| Crystal | Space group | System | Method | Result |
|---|---|---|---|---|
| Y2Ni3PdSi4 | P-4m2 | - | r2SCAN | field gradient Vzz (Y) 2.64 ×10²¹ V/m²; field gradient's asymmetry (Y) 0.01; field gradient Vzz (Pd) -0.60 ×10²¹ V/m²; field gradient's asymmetry (Pd) 0.00; quadrupole coupling size (Pd) 9.60 MHz; highest NQR line (Pd) 2.88 MHz |
| SrCuAl | P4/nmm | - | r2SCAN | permittivity at 633 nm (ε1) -13; permittivity at 633 nm (ε2) 14 |
| GaMoSbO6 | P4_2nm | - | r2SCAN | electrons per atom (filled shells, Ga 4s) 0.5; band centre from the valence band top (filled shells, Ga 4s) -8.25 eV; electrons per atom (filled shells, Ga 4p) 0.7; band centre from the valence band top (filled shells, Ga 4p) -6.34 eV; electrons per atom (filled shells, Mo 4d) 3.7; band centre from the valence band top (filled shells, Mo 4d) -4.03 eV |
| MgHfZr2N | P4/mmm | - | r2SCAN | field gradient Vzz (N) -1.00 ×10²¹ V/m²; field gradient's asymmetry (N) 0.00; quadrupole coupling size (N) 0.493 MHz; highest NQR line (N) 0.370 MHz |
| Ti2Ni9Zn | P4/mmm | - | r2SCAN | width of hyperbolic range 0.00 eV; mean interband ε2 from 800 to 2500 nm 44 |
| Na2BaPtH8 | P-3m1 | - | r2SCAN + spin-orbit coupling | valence spin splitting 0.00 meV; valence spin splitting coefficient α 0.00 eV Å; conduction spin splitting 0.00 meV; conduction spin splitting coefficient α 0.00 eV Å |
| FeSbF4 | C2/m | - | r2SCAN+U | nearest neighbours (Fe–F) 1.90 Å; nearest neighbours (Sb–F) 2.04 Å |
| C12H8F2N2 | P2_1/c | - | r2SCAN+rVV10 | electron density of states mass 7.6 m_e; effective density of conduction states at 300 K 5.3e+20 per cm³; distance to the next conduction band 0.00 eV; hole mass 5.6 m_e; hole density of states mass 12 m_e; effective density of valence states at 300 K 1e+21 per cm³ |
| Ba2Sn6Bi | P-3m1 | - | r2SCAN | mean Bader charge (Ba) 1.24 e; mean Bader charge (Sn) -0.38 e; mean Bader charge (Bi) -0.19 e |
| ZnTe | P6_422 | - | r2SCAN+rVV10 | distance to the next valence band 0.39 eV |
| CeRu2Ge2 | I4/mmm | Mössbauer signal from 99Ru nuclei | r2SCAN | isomer shift against Ru metal (Ru) -0.44 mm/s; quadrupole coupling (Ru) 0.25 mm/s; field gradient Vzz (Ru) 3.24 ×10²¹ V/m²; field gradient's asymmetry (Ru) 0.00 |
| KNaCe2Se4 | P2/m | - | r2SCAN+rVV10 | electron density of states mass 20 m_e; effective density of conduction states at 300 K 2.3e+21 per cm³; distance to the next conduction band of its spin 0.00 eV; hole density of states mass 25 m_e; effective density of valence states at 300 K 3.2e+21 per cm³; distance to the next valence band of its spin 0.21 eV |
| Rb3NaU3Se8 | C2/m | - | r2SCAN+rVV10 | volume 32.8 Å³/atom |
| NiMo2Re2S8 | Imm2 | - | r2SCAN | hole mass (along b) 2.9 m_e; hole mass (along a) 3.0 m_e; hole mass (along c) 5.7 m_e |
| Ca2ZnAl | Fm-3m | - | r2SCAN | elastic constant (C11) 50.9 GPa; elastic constant (C12) 31.9 GPa; elastic constant (C44) 43.1 GPa |
| Ca8Al2Bi | Immm | - | r2SCAN | states at Fermi level with spin-orbit coupling 0.54 per eV per atom |
| BaGa2As2 | P2/m | - | r2SCAN+rVV10 | electron density of states mass 0.61 m_e; effective density of conduction states at 300 K 1.2e+19 per cm³; distance to the next conduction band 0.09 eV; hole mass 0.22 m_e; hole density of states mass 0.26 m_e; effective density of valence states at 300 K 3.3e+18 per cm³ |
| BaSn4Bi2 | C2/m | - | r2SCAN+rVV10 | interband ε2 (0.5 eV) 82; interband ε2 (0.75 eV) 71; interband ε2 (1 eV) 60; interband ε2 (1.25 eV) 51; interband ε2 (1.5 eV) 44; interband ε2 (2 eV) 30 |
| Sc3WRu4 | R-3m | - | r2SCAN | formation energy -0.54 eV/atom |
| NbW3(PO4)6 | P1 | - | r2SCAN+U | net spin moment (with spin-orbit coupling) 4.85 μB per formula unit |
| CaMgF4 | P4/nbm | - | r2SCAN shifted to the HSE06 gap | refractive index at long wavelengths 1.43; electronic permittivity 2.03; refractive index at 589 nm 1.43; birefringence at long wavelengths 0.002; birefringence at 589 nm 0.002; Abbe number 110 |
| Sc4BiSb2 | I-42d | - | r2SCAN | states at Fermi level with spin-orbit coupling 0.35 per eV per atom |
| Rb2BaCdAs2 | Pmc2_1 | - | r2SCAN+rVV10 | nearest neighbours (Cd–As) 2.83 Å; nearest neighbours (Ba–As) 3.26 Å; nearest neighbours (Rb–As) 3.28 Å |
| Sc4P2SeS | I-4m2 | - | r2SCAN | electrons per atom (filled shells, Sc 3d) 1.9; band centre from the Fermi level (filled shells, Sc 3d) -3.48 eV; electrons per atom (filled shells, P 3p) 4.1; band centre from the Fermi level (filled shells, P 3p) -3.51 eV; electrons per atom (filled shells, Se 4p) 4.7; band centre from the Fermi level (filled shells, Se 4p) -5.09 eV |